Computed values

1. Cu2ZrSTe2 (P-1), neutral Zr-on-Cu antisite defect (ZrCu) (next to 1 Cu, 2 S, 2 Te and 2 Zr), 24 atoms per supercell: r2SCAN+D3(BJ) net μ_spin per cell 1 μ_B, maximum spin magnetic moment on a single atom 0.170 μ_B